Compound & Space group & Method & Result \\
\hline
Fe₉Ti₃O₁₆ & P1, triclinic & r²SCAN+U & largest atomic moment 3.94 μB; magnetisation 1.06 T; lead of parallel spins over the best other order -60 meV per magnetic atom \\
CrNiC & C2/m & r²SCAN & calculated band gap 0.00 eV \\
NaAuHfO₃ & C2/m, monoclinic & r²SCAN & formation energy -2.36 eV per atom \\
K₈Ag₂MoS₈ & C2, monoclinic & an optimally tuned hybrid (PBE-based) & tuned share of exact exchange at short range 34.8 %; spread of the Wannier function that it's tuned on 3.31 Å² \\
CoV₂N₃ & Amm2, orthorhombic & GGA-PBEsol & magnetic moment 0.22 μB per atom \\
Mn₃Ni₄Ga & P4/mmm, tetragonal & r²SCAN & shear modulus 46 GPa; Young's modulus 126 GPa \\
CuGe₂O₅ & Pmma, orthorhombic & r²SCAN & magnetic moment 0.00 μB per atom \\
eta-Mn₃N₂ & I4/mmm, tetragonal & r²SCAN with spin-orbit coupling, self-consistent & self-consistent anisotropy constant K in r2SCAN -1.58 MJ/m³; self-consistent anisotropy energy per magnetic atom in r2SCAN -0.174 meV \\